La13Zn2 (space group P-1), neutral Zn vacancy, 30-atom cell by HISS → electronic density of states near the Fermi level (within about 0.4 eV) 1.097 states/eV per atom
Ca3Ni4Si4 (space group I-43m), neutral Si vacancy, 33-atom cell by DFT-PBEsol → electronic density of states near the Fermi level (within about 0.4 eV) 0.511 states/eV per atom